Calculated properties

When interstitial H in amorphous InGaZnO4 of low density (4.75 g/cm³) (168-atom sample no. 7) is calculated with HSE06 + transition-state theory with r²SCAN prefactors (remark: a learned potential made the glass; the activation energy is too high, to judge by measurements), the activation energy of diffusion for the defect in the +1 charge state, 100–400 °C is 1.30 eV and the log10 of the diffusion pre-exponential factor D0 in cm²/s, charge state +1, 100 to 400 °C is -1.9.
We ran HSE06-D3(BJ)//r²SCAN+rVV10 on the reaction O-H* + O-Ge(OH)3* → (O)2Ge(OH)2* + H2O (condensation; following O-H* + GeCl4 → O-GeCl3* + HCl and then O-GeCl3* + H2O → O-GeCl2(OH)* + HCl and then O-GeCl2(OH)* + H2O → O-GeCl(OH)2* + HCl and then O-GeCl(OH)2* + H2O → O-Ge(OH)3* + HCl; the grafted Ge is bonded to one O and two OH of the surface) on hydroxylated α-Al2O3(0001) surface bearing 15.3 bridging OH per nm² (1.37 nm² cell) and found that its calculated pre-reaction bandgap of the thin slab with surface states included is 5.90 eV, its pre-reaction HOMO level of the slab relative to E_vac is -6.83 eV, its slab LUMO energy relative to vacuum before the reaction step is -0.93 eV, its calculated thin-slab Eg including surface states after reaction and desorption of any gaseous byproduct is 5.82 eV, its E_HOMO − E_vac of the slab after the reaction step with any gaseous product removed is -6.84 eV and its vacuum-aligned lowest empty level of the slab after reaction and purge of any gaseous product is -1.02 eV.
We ran binary-encounter-Bethe (BEB) theory on G0W0 levels//ωB97X-D3(BJ) on gaseous Ge2H6 (name: digermane) (remark: not checked against measurements) and found that its σ_ion (total, electron impact, 100 eV) is 8.94 Å², its σ_ion (total, electron impact, 200 eV) is 6.48 Å², its σ_ion (total, electron impact, 500 eV) is 3.53 Å² and its σ_ion (total, electron impact, 1000 eV) is 2.08 Å².
We ran r²SCAN+rVV10 on Y- and V-codoped o-HfO2 (Pca2₁), Y at 6.25% and V at 6.25% of the cation sublattice (stress-free, one quasi-random Hf28Y2V2O64 cell) and found that its volume/cation is 33.41 Å3 and its mean polar shift of the anions from ideal fluorite positions is 0.252 Å.